Calculated properties

crystal, space group, case, functional, remark, result
AlHMe2 adsorbed on bare W(110), -, "not dissociated, surface concentration 0.88E14 cm-2", r2SCAN+rVV10, "at best metastable, as a reacted form is lower in r2SCAN+rVV10", d_min(Al_ads-W_surf) 2.68 Å; d_min(C_ads-W_surf) 2.37 Å; d_min(H_ads-W_surf) 1.81 Å; largest Al-H bond length change upon adsorption 0.199 Å; largest Al-C bond length change upon adsorption 0.146 Å; largest C-H bond length change upon adsorption 0.028 Å
amorphous Si3N4 with 4.3 NH2 and 4.3 NH per nm², -, "reaction N-H* + Ru(tmm)(CO)3 → N-Ru(CO)3(tmm·H)* (Ru(tmm)(CO)3 = tricarbonyl(trimethylenemethane)ruthenium) at a full inhibitor layer of butylamine (bound by BuNH2 → C4H11N*; 1.7 per nm²), 1.16 nm² cell, gas at 10 Pa", transition-state theory on HSE06-D3(BJ)//r2SCAN+rVV10, not checked against measurements; a higher saddle may lie on the way; an unconfirmed saddle; its edge-sharing tetrahedra may be unusually reactive; one patch of a glass that a learned potential made; other bonds change too; the slab has a lower form; with estimated vibrations, log10 of the backward rate constant (s⁻¹) at 250 °C -1.7
Ni(CO) adsorbed on Al/Ni-terminated NiAl(110), -, -, RPBE//rev-vdW-DF2, the same calculation in rev-vdW-DF2 missed its lab check, "E_f (vs. Ni(s), CH4(g), H2O(g), H2(g)) 2.11 eV"
"amorphous silicon nitride with 20 at.% incorporated H (SiN:H, simulated as Si44N62H26)", -, "reaction Si-H + H2O → Si-OH + H2 of one molecule with one Si-H bond, at one 1.47 Å bond picked as typical, with the attacked Si bonded to 1 H and 3 N, and the leaving H to 1 Si, at the transition state", r2SCAN+rVV10, the glass is a bond-switching model, imaginary frequency (rest of the glass fixed) 1187 1/cm; distance of the departing hydrogen atom from the attacked silicon atom 1.72 Å; d(Si–O) between the attacked atom and the O from the molecule 1.86 Å; internuclear distance r from the transferred H to the O of the attacking molecule 1.22 Å; H(leaving)–H(transferred) distance 0.99 Å
Ru, "P63/mmc, no. 194", "migration of a substitutional W impurity atom into a neighboring V_Ru, migration path of 2.64 Å, initial-to-final site vector (0.33, 0.67, 0.5) in crystal coordinates", PBEsol + a wind-force scattering model, the same calculation in r2SCAN missed its lab check; its sign is often wrong in transition metals, "electron-wind parameter K = ρZ_wind for I ∥ jump vector, counted negative when the wind drives the atom along the electron flow 139 μΩ-cm"
N occupying the oxygen site in amorphous 2:3:1 In-Ga-Zn oxide, -, "E_F − E_CBM = 0, vs. ½N2 and ½O2", HISS, "a learned potential made the glass; not checked against measurements, and a related check on crystals missed", "root-mean-square deviation of the formation energy from its site average, charge +1 0.52 eV; root-mean-square deviation of the formation energy from its site average, charge -1 0.21 eV"
RuAl, "Pm-3m, no. 221", "ledge along [1-10] on the (110)-oriented surface, unreconstructed single-layer step, vicinal (4 4 -1) surface, terrace width 11.9 Å, most stable edge termination in PBEsol at mid-range chemical potentials, lowest-coordinated atom 7-fold Al, excess of 0.5 Al atoms per period relative to bulk plus terraces, averaged over the 10-fold coordinated Al atoms (cutoff 3.09 Å)", PBEsol, -, displacement Δz from the ideal bulk site along the outward normal of the vicinal surface -0.02 Å; average bond length change relative to bulk -0.4 %
Ba-doped rock-salt MgO (1 Ba replacing Mg in 16 formula units), -, "stress-free, space group Im-3m, pseudocubic axes a ≤ b ≤ c", PBEsol on r2SCAN+rVV10 geometries, not checked against measurements, mean Z*_aa(Mg) 2.01 e; ⟨Z*_bb⟩ of Mg 2.01 e; average dynamical effective charge of magnesium in the c direction 2.01 e; mean Z*_aa(Ba) 2.64 e; ⟨Z*_bb⟩ of Ba 2.64 e; average dynamical effective charge of barium in the c direction 2.64 e
Σ5 (210)[001] symmetric tilt grain boundary in diamond-cubic Si, -, -, HSE06, not checked against measurements, specific grain boundary energy 0.404 J m-2
α-cristobalite SiO2(101) slab with single (Q3) silanols at a coverage of 4.9 nm⁻², -, "O atom (in a molecule with no bond to the surface; bonded to H and O; accepting an H bond from O) of intact adsorbed H2O2, adsorbate coverage of 0.61 per nm²", r2SCAN ΔSCF on r2SCAN+rVV10 geometries, not checked against measurements, initial-state part of the O 1s shift (relative to O bonded to H and O in gaseous H2O2) 1.32 eV
the gas-phase reaction Ti(iPr)4 → Ti(iPr)3 + iPr, -, -, a collision-limit estimate on ωB97M-V//PBE0-D3(BJ), not checked against measurements, log10 of the upper limit to the high-pressure-limit rate constant (s⁻¹) at 200 °C -5.5; log10 of the upper limit to the high-pressure-limit rate constant (s⁻¹) at 300 °C -1.1; log10 of the upper limit to the high-pressure-limit rate constant (s⁻¹) at 400 °C 2.0
"freestanding (10-10)-oriented film of wurtzite ZnO (P63mc, 6 cation layers thick)", -, "2×1 cell, with 1 × (O replaced by 2 Cl) on each face per 34 Å² cell", r2SCAN+rVV10, not checked against measurements, "surface stress component parallel to the 6.46 Å lattice vector (positive = tensile) -0.20 N/m; surface stress f_⊥ (perpendicular to the 6.46 Å cell edge, positive for tension) -1.37 N/m; absolute in-plane shear surface stress parallel to the 6.46 Å cell edge 0.11 N/m"
wurtzite ZnO with 33.3% Mg on the cation sublattice, -, "(0001) growth plane, -1% biaxial strain, one quasi-random Zn32Mg16O48 simulation cell, free of domain walls", r²SCAN, not checked against measurements, "piezoelectric coefficient e33 1.23 C/m2; piezoelectric coefficient e31 -0.68 C/m2; piezoelectric coefficient e15 -0.51 C/m2; piezoelectric stress constant e31,f of a clamped thin film -1.29 C/m2"
borophosphosilicate glass with a 3:2:14 molar ratio of boron to phosphorus to silicon (model composition Si28B6P4O75), -, "reaction P=O + HF → P(F)-OH of one molecule with one P=O bond, at one 1.46 Å bond picked for a low transition state and for a low product, with the attacked P bonded to 4 O, and the double bond's O to 1 P, with the molecule beside it, before it reacts", r2SCAN+rVV10, the glass is a bond-switching model, QTAIM charge of the attacked P center 3.75 e; net charge of the double-bond O atom (Bader partitioning) -1.47 e; Bader charge of the fluorine from the molecule -0.82 e; Bader charge q(H) of the transferred atom 0.76 e
VSi2, P6222, Si vacancy, PBEsol + dilute-defect thermodynamics, the same calculation in r2SCAN missed its lab check on diffusion in compounds, "E_f^eff (300 °C, stoichiometric) 2.21 eV; apparent defect formation energy at 300 °C, 0.2 at.% excess Si 3.27 eV; apparent defect formation energy at 300 °C, 0.2 at.% excess V 1.52 eV"
Y adatom on CrB-structured YSi(110) with Si termination, -, ideal surface with the energetically preferred termination, PBEsol, the same calculation in r2SCAN missed its lab check on pure metals' adatoms; uses lower magnetic states in which it wasn't relaxed; this ideal face wouldn't be stable in equilibrium, "energy barrier to migration parallel to [001] 1.09 eV; E_m⊥, migration barrier perpendicular to the [001] direction 1.33 eV"